* cubic palladium selenide PdSe2 (space group No. 205), oxygen dopant on a selenium site, 1 out of 16: HSE06 near-Fermi-level density of states (DOS, window half-width ≈ 0.4 eV) 0.444 states/eV per atom
* PtAg3 (space group Pm-3m), Ir substituting for Pt, 1 in 8: r²SCAN+rVV10 near-Fermi-level density of states (DOS, window half-width ≈ 0.4 eV) 0.388 states/eV per atom
* monoclinic Ta-Nb-Ga compound TaNb4Ga3 (space group No. 15), neutral niobium vacancy, 32-atom supercell, referenced to the pure elements: PBEsol E_form 3.03 eV
* tetragonal La4Ru4SnGeSi2 (space group No. 107): r²SCAN cell volume per atom 22.7 Å³ per atom
* orthorhombic Ag-Cu-In compound Ag4CuIn (space group No. 38), (010) surface plane, film 7.4 angstroms in thickness: HSE06 (remark: doubtful: it includes the strain energy of another functional's geometry) specific surface energy 0.81 J/m²
* rhombohedral Ca-Sc-Bi compound CaScBi2 (space group No. 166), (10-10) surface plane, film 12.2 angstroms in thickness: r²SCAN mean nearest-neighbor separation 2.985 Å, z_max − z_min of the slab's atomic positions 10.96 Å, minimum distance between any two atoms 2.767 Å
* Rb2KAt3 (space group P-3m1), (11-20) surface, 5.2 Å film: PET-MAD-S 1.6 (machine-learned potential) specific surface energy 0.16 J/m²
* tetragonal Mg-Y-Sn compound MgYSn2 (space group No. 139), neutral tin interstitial, 36-site supercell: PBEsol near-Fermi-level density of states (DOS, window half-width ≈ 0.4 eV) 0.452 states/eV per atom
* Mg-Cu-Zn compound Mg4CuZn, (100) slab, thickness of about 13 Å, with substitution of the outermost Mg by Ca: LDA WF 2.59 eV
* tetragonal Ni-Au-In compound NiAu2In (space group No. 139), (100) surface plane, film 6.1 angstroms in thickness: HSE06 near-Fermi-level density of states (DOS, window half-width ≈ 0.2 eV) 0.328 states/eV per atom
* FeSeO3F (space group P21/c): r²SCAN (remark: not the ground state) calculated largest eigenvalue gap in the neighborhood of the Fermi level 1.696 eV, calculated ε(lowest unoccupied) − ε(highest occupied) 1.696 eV
* rhombohedral cadmium zinc telluride CdZn5Te6 (space group No. 146), gallium dopant on a zinc site (site 3 of 3), 1 out of 20: HSE06 calculated largest eigenvalue gap in the neighborhood of the Fermi level 1.378 eV, largest atomic spin magnetic moment 0.193 μ_B
* monoclinic Cu2ZnSiS2Se2 (space group No. 5), arsenic dopant on a sulfur site, 1 out of 8: HSE06 calculated largest eigenvalue gap in the neighborhood of the Fermi level 1.319 eV, calculated ε(lowest unoccupied) − ε(highest occupied) 0.000 eV
* ferroelectric RbH2PO4, fluorine dopant on an oxygen site (next to 1 H and 1 P), 1 out of 16: SevenNet-l3i5 (machine-learned potential) substitution energy 0.62 eV
* CsLiSeO4 (space group F-43m), (110) surface, 8.6 Å film: r²SCAN ionisation energy 6.91 eV
* trigonal Li2TeCl6 (space group No. 162), two-dimensional crystal, 1 layer thick: vdW-DF3-opt1 m_e* 1.01 mₑ
* Ti3N (space group R-3c), (10-10) surface, 5.9 Å film: LDA near-Fermi-level density of states (DOS, window half-width ≈ 0.2 eV) 1.101 states/eV per atom
* Ru2Rh3Pt4 (space group C2/m), (100) surface, 5.5 Å film: PBEsol near-Fermi-level density of states (DOS, window half-width ≈ 0.2 eV) 1.473 states/eV per atom
* orthorhombic strontium titanium cobalt oxide Sr4TiCoO8 (space group No. 65), sulfur dopant on an oxygen site (next to 1 Co), 1 out of 16: SOGGA (remark: doubtful: it includes the strain energy of another functional's geometry) substitution energy 2.39 eV
* cubic cesium sodium thallium fluoride Cs2NaTlF6 (space group No. 225), neutral cesium vacancy, 40-atom supercell, referenced to the pure elements: PBEsol E_form 6.61 eV
* Sr6S5Se (space group C2/m): PBEsol E_form -2.19 eV atom⁻¹
* hexagonal Y-Rh-Sn compound YRh2Sn (space group No. 194), (10-10) surface plane, film 3.8 angstroms in thickness: r²SCAN near-Fermi-level density of states (DOS, window half-width ≈ 0.2 eV) 0.751 states/eV per atom
* Ag2SeO4 (space group Fddd), (001) surface, 15.7 Å film: HSE06 mean nearest-neighbor separation 1.851 Å, z_max − z_min of the slab's atomic positions 14.65 Å, minimum distance between any two atoms 1.643 Å
* Sr2FePbO6 (space group P21/c), neutral H interstitial, 40-atom cell: PBEsol (remark: not the ground state) near-Fermi-level density of states (DOS, window half-width ≈ 0.4 eV) 0.286 states/eV per atom, spin polarisation of the electronic states near the Fermi level -49.97 %, cell spin magnetic moment 12.38 μ_B, largest atomic spin magnetic moment 2.467 μ_B
* orthorhombic Pd-Zn compound PdZn5 (space group No. 38), (010) surface plane, film 8.4 angstroms in thickness: vdW-DF3-opt1 near-Fermi-level density of states (DOS, window half-width ≈ 0.2 eV) 0.317 states/eV per atom
* Cu3AsSe4 (space group I-42m), Ta substituting for Cu (site 2 of 2), 1 in 15: r²SCAN a 5.593 Å, length of lattice vector c 11.30 Å, mean dopant–neighbour distance over the 4 closest atoms 2.406 Å, atomic volume change ΔΩ/Ω_0 3.257 %
* Cu2Al3 (space group P-3m1), Ni substituting for Al (11-fold site), 1 in 18: PBEsol+DMFT largest local d moment surviving at long times in the paramagnet 0.023 μ_B, largest unscreened (instantaneous) d-shell local moment 0.940 μ_B
* rhombohedral Mg-La-Co compound Mg2LaCo9 (space group No. 166): PBEsol near-Fermi-level density of states (DOS, window half-width ≈ 0.4 eV) 1.245 states/eV per atom, spin polarisation of the electronic states near the Fermi level -63.36 %, largest atomic spin magnetic moment 1.488 μ_B
* hexagonal V-Pt compound VPt3 (space group No. 194), (0001) surface plane, film 8.9 angstroms in thickness: PBEsol+DMFT largest local d moment surviving at long times in the paramagnet 1.049 μ_B, largest unscreened (instantaneous) d-shell local moment 2.170 μ_B, mass enhancement m*/m 1.478
* rhombohedral Ta-W-Mo compound Ta3W4Mo (space group No. 146), neutral tungsten on the tantalum site, 32-site supercell: PBEsol near-Fermi-level density of states (DOS, window half-width ≈ 0.4 eV) 0.731 states/eV per atom
* tetragonal strontium calcium niobium oxide SrCaNb2O6 (space group No. 121), (100) surface plane, film 11.2 angstroms in thickness: r²SCAN near-Fermi-level density of states (DOS, window half-width ≈ 0.2 eV) 0.368 states/eV per atom
* tetragonal lanthanum zinc rhodium germanide LaZnRhGe2 (space group No. 119), (100) surface plane, film 6.2 angstroms in thickness: BEEF-vdW near-Fermi-level density of states (DOS, window half-width ≈ 0.2 eV) 0.697 states/eV per atom